{"formula": "ordered Cd0.5Zn0.5Se0.5S0.5", "sg": "R3m, rhombohedral", "xc": "Boltzmann equation in r2SCAN", "off-diagonal share of the lattice thermal conductivity at 300 K from r2SCAN Boltzmann transport [%]": 1.77, "max-to-min anisotropy ratio of the phonon thermal conductivity at 300 K from r²SCAN BTE calculations": 1.07, "κ_lat along the lowest-conductivity axis (T = 300 K, BTE, r²SCAN) [W/m·K]": 5.41, "r2SCAN BTE mode-averaged phonon linewidth normalized by frequency at 300 K [%]": 3.23, "mean κ_lat at T = 300 K obtained by solving the phonon Boltzmann equation with r2SCAN force constants [W/m·K]": 5.53}
{"formula": "SnTe2", "sg": "P-3m1, trigonal", "xc": "Boltzmann equation in r2SCAN+rVV10", "remark": "relaxed again to a c axis 13% longer than its try's", "off-diagonal share of the lattice thermal conductivity at 300 K from r2SCAN Boltzmann transport [%]": 3.00, "r2SCAN BTE mode-averaged phonon linewidth normalized by frequency at 300 K [%]": 3.10}
{"formula": "B2S2O9", "sg": "C2, monoclinic", "xc": "Boltzmann equation in r2SCAN+rVV10", "off-diagonal share of the lattice thermal conductivity at 300 K from r2SCAN Boltzmann transport [%]": 2.14, "max-to-min anisotropy ratio of the phonon thermal conductivity at 300 K from r²SCAN BTE calculations": 6.05, "κ_lat along the lowest-conductivity axis (T = 300 K, BTE, r²SCAN) [W/m·K]": 2.78, "r2SCAN BTE mode-averaged phonon linewidth normalized by frequency at 300 K [%]": 0.89, "average κ_lat (r2SCAN+vdW, 300 K) [W/m·K]": 12.11}
{"formula": "In3AsSe3", "sg": "Cm, monoclinic", "xc": "Boltzmann equation in r2SCAN+rVV10", "off-diagonal share of the lattice thermal conductivity at 300 K from r2SCAN Boltzmann transport [%]": 2.99, "max-to-min anisotropy ratio of the phonon thermal conductivity at 300 K from r²SCAN BTE calculations": 2.35, "κ_lat along the lowest-conductivity axis (T = 300 K, BTE, r²SCAN) [W/m·K]": 1.47, "r2SCAN BTE mode-averaged phonon linewidth normalized by frequency at 300 K [%]": 1.90, "mean κ_lat at T = 300 K obtained by solving the phonon Boltzmann equation with r2SCAN force constants [W/m·K]": 2.32}
{"formula": "scheelite CaWO4", "xc": "Boltzmann equation in r2SCAN", "off-diagonal share of the lattice thermal conductivity at 300 K from r2SCAN Boltzmann transport [%]": 12.76, "κL,max/κL,min (r2SCAN, 300 K)": 1.11, "lattice thermal conductivity along the least conductive direction at 300 K (r2SCAN) [W/m·K]": 2.64, "mode-averaged phonon linewidth normalized by frequency at 300 K with the r2SCAN meta-GGA [%]": 2.7, "mean κ_lat at T = 300 K obtained by solving the phonon Boltzmann equation with r2SCAN force constants [W/m·K]": 2.83, "lab value": "thermal conductivity = 4.6 W/(m K) (single crystal)"}
{"formula": "Y3CuGeSe7", "sg": "P63, hexagonal", "xc": "Boltzmann equation in r2SCAN+rVV10", "off-diagonal share of the lattice thermal conductivity at 300 K from r2SCAN Boltzmann transport [%]": 15.91, "max-to-min anisotropy ratio of the phonon thermal conductivity at 300 K from r²SCAN BTE calculations": 1.03, "κ_lat along the lowest-conductivity axis (T = 300 K, BTE, r²SCAN) [W/m·K]": 1.48, "r2SCAN BTE mode-averaged phonon linewidth normalized by frequency at 300 K [%]": 2.72, "mean κ_lat at T = 300 K obtained by solving the phonon Boltzmann equation with r2SCAN force constants [W/m·K]": 1.51}
{"formula": "chalcopyrite BeSiAs2", "sg": "I-42d", "xc": "Boltzmann equation in r2SCAN", "off-diagonal share of the lattice thermal conductivity at 300 K from r2SCAN Boltzmann transport [%]": 0.36, "max-to-min anisotropy ratio of the phonon thermal conductivity at 300 K from r²SCAN BTE calculations": 1.01, "κ_lat along the lowest-conductivity axis (T = 300 K, BTE, r²SCAN) [W/m·K]": 122.68, "r2SCAN BTE mode-averaged phonon linewidth normalized by frequency at 300 K [%]": 0.21, "mean κ_lat at T = 300 K obtained by solving the phonon Boltzmann equation with r2SCAN force constants [W/m·K]": 123.29}
{"formula": "Ag2CdSnTe3S", "sg": "Cm", "xc": "Boltzmann equation in r2SCAN+rVV10", "off-diagonal share of the lattice thermal conductivity at 300 K from r2SCAN Boltzmann transport [%]": 14.00, "max-to-min anisotropy ratio of the phonon thermal conductivity at 300 K from r²SCAN BTE calculations": 1.35, "κ_lat along the lowest-conductivity axis (T = 300 K, BTE, r²SCAN) [W/m·K]": 0.57, "mean relative phonon linewidth at 300 K (dispersion-corrected r2SCAN) [%]": 6.4, "mean κ_lat at T = 300 K obtained by solving the phonon Boltzmann equation with r2SCAN force constants [W/m·K]": 0.68}
{"formula": "ordered AgAlSe0.5S1.5", "sg": "C2, monoclinic", "xc": "Boltzmann equation in r2SCAN", "off-diagonal share of the lattice thermal conductivity at 300 K from r2SCAN Boltzmann transport [%]": 17.38, "max-to-min anisotropy ratio of the phonon thermal conductivity at 300 K from r²SCAN BTE calculations": 1.18, "κ_lat along the lowest-conductivity axis (T = 300 K, BTE, r²SCAN) [W/m·K]": 0.82, "mode-averaged phonon linewidth normalized by frequency at 300 K with the r2SCAN meta-GGA [%]": 4.4, "average lattice thermal conductivity at 300 K (r2SCAN) [W/m·K]": 0.878}
{"formula": "thoreaulite (SnTa2O6)", "xc": "Boltzmann equation in r2SCAN", "off-diagonal share of the lattice thermal conductivity at 300 K from r2SCAN Boltzmann transport [%]": 14.46, "max-to-min anisotropy ratio of the phonon thermal conductivity at 300 K from r²SCAN BTE calculations": 1.85, "κ_lat along the lowest-conductivity axis (T = 300 K, BTE, r²SCAN) [W/m·K]": 2.44, "r2SCAN BTE mode-averaged phonon linewidth normalized by frequency at 300 K [%]": 3.08, "average lattice thermal conductivity at 300 K (r2SCAN) [W/m·K]": 3.28}
{"formula": "Sr2LaAgF8", "sg": "I4/mmm, tetragonal", "xc": "Boltzmann equation in r2SCAN", "off-diagonal share of the lattice thermal conductivity at 300 K from r2SCAN Boltzmann transport [%]": 16.00, "max-to-min anisotropy ratio of the phonon thermal conductivity at 300 K from r²SCAN BTE calculations": 1.05, "κ_lat along the lowest-conductivity axis (T = 300 K, BTE, r²SCAN) [W/m·K]": 2.43, "r2SCAN BTE mode-averaged phonon linewidth normalized by frequency at 300 K [%]": 4.90, "average lattice thermal conductivity at 300 K (r2SCAN) [W/m·K]": 2.47}
{"formula": "LiY2AlO", "sg": "P4/mmm, tetragonal", "xc": "Boltzmann equation in r2SCAN", "off-diagonal share of the lattice thermal conductivity at 300 K from r2SCAN Boltzmann transport [%]": 0.98, "r2SCAN BTE mode-averaged phonon linewidth normalized by frequency at 300 K [%]": 1.90}
{"formula": "SrV2O5", "sg": "Pmmn, orthorhombic", "xc": "Boltzmann equation in r2SCAN", "off-diagonal share of the lattice thermal conductivity at 300 K from r2SCAN Boltzmann transport [%]": 3.75, "r2SCAN BTE mode-averaged phonon linewidth normalized by frequency at 300 K [%]": 1.56}
{"formula": "HfTe4", "sg": "P4/mcc, tetragonal", "xc": "Boltzmann equation in r2SCAN", "off-diagonal share of the lattice thermal conductivity at 300 K from r2SCAN Boltzmann transport [%]": 2.37, "r2SCAN BTE mode-averaged phonon linewidth normalized by frequency at 300 K [%]": 1.33}
{"formula": "chalcopyrite MgSiAs2", "xc": "Boltzmann equation in r2SCAN+rVV10", "off-diagonal share of the lattice thermal conductivity at 300 K from r2SCAN Boltzmann transport [%]": 0.65, "max-to-min anisotropy ratio of the phonon thermal conductivity at 300 K from r²SCAN BTE calculations": 1.01, "κ_lat along the lowest-conductivity axis (T = 300 K, BTE, r²SCAN) [W/m·K]": 19.69, "r2SCAN BTE mode-averaged phonon linewidth normalized by frequency at 300 K [%]": 0.54, "mean κ_lat at T = 300 K obtained by solving the phonon Boltzmann equation with r2SCAN force constants [W/m·K]": 19.75}
{"formula": "SrAl4O7", "sg": "C2/c, monoclinic", "xc": "Boltzmann equation in r2SCAN", "off-diagonal share of the lattice thermal conductivity at 300 K from r2SCAN Boltzmann transport [%]": 6.68, "max-to-min anisotropy ratio of the phonon thermal conductivity at 300 K from r²SCAN BTE calculations": 1.57, "κ_lat along the lowest-conductivity axis (T = 300 K, BTE, r²SCAN) [W/m·K]": 6.99, "mode-averaged phonon linewidth normalized by frequency at 300 K with the r2SCAN meta-GGA [%]": 1.1, "average lattice thermal conductivity at 300 K (r2SCAN) [W/m·K]": 8.36}